{"formula": "BaYAs", "sg": "I4/mmm, tetragonal", "case": "(110) plane strained biaxially by +2%", "xc": "PBE", "strain normal to the (110) plane [%]": -0.747}
{"formula": "In₃GaSe₄", "sg": "I422, tetragonal", "case": "(110) plane strained biaxially by +2.4%", "xc": "PBEsol", "strain normal to the (110) plane [%]": -1.655}
{"formula": "La₂NiZnSb₄", "sg": "P-4m2, tetragonal", "case": "(110) plane strained biaxially by -1.6%", "xc": "PBEsol", "strain normal to the (110) plane [%]": 1.267}
{"formula": "Ba2ZrSnO6", "sg": "P4/mmm", "case": "+2.4% biaxial strain in the (110) plane", "xc": "PBEsol", "strain normal to the (110) plane [%]": -1.282}
{"formula": "HfZrSi₂O₈", "sg": "I-4m2, tetragonal", "case": "(110) plane strained biaxially by +1%", "xc": "PBE", "strain normal to the (110) plane [%]": -1.160}
{"formula": "LaRhGe3", "sg": "I4mm", "case": "+3% biaxial strain in the (110) plane", "xc": "r2SCAN", "strain normal to the (110) plane [%]": -2.239}
{"formula": "Ba₂NbTiO₆", "sg": "P4/mmm, tetragonal", "case": "(110) plane strained biaxially by +2%", "xc": "PBEsol", "strain normal to the (110) plane [%]": -1.304}
{"formula": "Ba₂Pd₄PAs₃", "sg": "P4mm, tetragonal", "case": "(110) plane strained biaxially by -1%", "xc": "PBE", "strain normal to the (110) plane [%]": 1.006}
{"formula": "KNaTa2O6", "sg": "P4/mmm", "case": "-1.2% biaxial strain in the (110) plane", "xc": "PBE", "strain normal to the (110) plane [%]": 0.834}
{"formula": "Y₂CoGa₈", "sg": "P4/mmm, tetragonal", "case": "(110) plane strained biaxially by +2.4%", "xc": "LDA", "strain normal to the (110) plane [%]": -1.309}
{"formula": "lutetium nickel borocarbide", "sg": "I4/mmm, tetragonal", "case": "(110) plane strained biaxially by +1.2%", "xc": "PBEsol", "strain normal to the (110) plane [%]": -0.647}
{"formula": "HfWO4", "sg": "P4/mmm", "case": "+2% biaxial strain in the (110) plane", "xc": "PBEsol", "strain normal to the (110) plane [%]": -1.295}
{"formula": "K2NiF4-type Ca2SiO4", "sg": "I4/mmm", "case": "-1% biaxial strain in the (110) plane", "xc": "PBEsol", "strain normal to the (110) plane [%]": 0.489}
{"formula": "Ta4MoWCo2", "sg": "P4/mmm", "case": "+2.25% biaxial strain in the (110) plane", "xc": "PBE", "strain normal to the (110) plane [%]": -1.869}
{"formula": "FeNiB₂", "sg": "I-4m2, tetragonal", "case": "(110) plane strained biaxially by -3%", "xc": "PBEsol", "strain normal to the (110) plane [%]": 2.423}
{"formula": "alpha-pentatantalum trisilicide", "case": "(110) plane strained biaxially by -3%", "xc": "PBE", "strain normal to the (110) plane [%]": 2.195}
{"formula": "ZrMnAuIn", "sg": "P4mm, tetragonal", "case": "(110) plane strained biaxially by +2%", "xc": "PBE", "strain normal to the (110) plane [%]": -1.395}
{"formula": "copper zinc tin selenide", "sg": "I-42m, tetragonal", "case": "(110) plane strained biaxially by -0.8%", "xc": "PBEsol", "strain normal to the (110) plane [%]": 0.734}
{"formula": "TaNbC2", "sg": "P4/mmm", "case": "+2% biaxial strain in the (110) plane", "xc": "PBEsol", "strain normal to the (110) plane [%]": -0.751}
{"formula": "strontium lanthanum gallate", "sg": "I4mm, tetragonal", "case": "(110) plane strained biaxially by +1.5%", "xc": "PBEsol", "strain normal to the (110) plane [%]": -1.206}
{"formula": "BST 50/50", "sg": "P4/mmm, tetragonal", "case": "(110) plane strained biaxially by +3.6%", "xc": "PBEsol", "strain normal to the (110) plane [%]": -2.192}
{"formula": "BaSrZr₂O₆", "sg": "P4/mmm, tetragonal", "case": "(110) plane strained biaxially by -2.4%", "xc": "PBE", "strain normal to the (110) plane [%]": 1.677}
{"formula": "Ba₂NbSnO₆", "sg": "P4/mmm, tetragonal", "case": "(110) plane strained biaxially by +1.6%", "xc": "PBE", "strain normal to the (110) plane [%]": -0.961}
{"formula": "CaC2-type barium dioxide", "case": "(110) plane strained biaxially by -2%", "xc": "PBE", "strain normal to the (110) plane [%]": 1.355}